| crystal | space group | case | method | remark | result |
|---|---|---|---|---|---|
| ordered LaGa0.5Al2.5 | Amm2 | Cd(Ga) center, 1 in 4 | AM05 | - | DOS within ~0.4 eV of EF 0.380 states/eV per atom |
| V2TiMoO8 | Cmm2 | F(O) center (site 3 of 4), 1 in 16 | r²SCAN+D3(BJ)-ATM | - | DOS within ~0.4 eV of EF 0.333 states/eV per atom; spin polarization near the Fermi level 97.57 %; total spin moment per cell 9 μ_B; largest local magnetic moment (spin contribution) 1.391 μ_B |
| L21 MnCo2Al | - | Cu(Co) center, 1 in 16 | rVV10 | - | DOS within ~0.4 eV of EF 0.552 states/eV per atom; spin polarization near the Fermi level 56.44 %; total spin moment per cell 33.97 μ_B; largest local magnetic moment (spin contribution) 2.654 μ_B |
| Zn7Ga3 | P-1 | neutral Zn-on-Ga antisite (10-fold site), 30-atom cell | vdW-DF-cx | - | DOS within ~0.4 eV of EF 0.256 states/eV per atom |
| HfTaSSe3 | P3m1 | I substituting for S, 1 in 4 | rVV10 | doubtful: the average over energy may be far from the value at the Fermi level itself, and can even change the other way | DOS within ~0.4 eV of EF 0.336 states/eV per atom |
| LaCo | P6_3/mmc | Ru(Co) center, 1 in 16 | HISS | - | DOS within ~0.4 eV of EF 0.456 states/eV per atom; spin polarization near the Fermi level 1.58 %; total spin moment per cell 7.805 μ_B; largest local magnetic moment (spin contribution) 1.645 μ_B |
| LaB2C | R-3m | Y substituting for La (3-fold site), 1 in 6 | PBEsol | - | DOS within ~0.4 eV of EF 0.286 states/eV per atom |
| Y2Pt3PdGa4 | C222 | Zn(Ga) center (site 2 of 3), 1 in 12 | PBEsol | - | DOS within ~0.4 eV of EF 0.528 states/eV per atom |
| Pd5SnSi | P4/mmm | Al(Si) center, 1 in 4 | r2SCAN | - | DOS within ~0.4 eV of EF 0.218 states/eV per atom |
| ordered Mg0.25Zn0.75La | Pmmm | Ca(La) center (next to 6 La, 2 Mg and 6 Zn), 1 in 16 | HSE06 | - | DOS within ~0.4 eV of EF 0.810 states/eV per atom |
| TaMo | P4mm | - | HSE06 | - | DOS within ~0.4 eV of EF 0.581 states/eV per atom |
| Ta2Nb4As3P3 | Imm2 | V(As) (q = 0) center (site 1 of 3), 48-atom cell | HSE06 | - | DOS within ~0.4 eV of EF 0.203 states/eV per atom |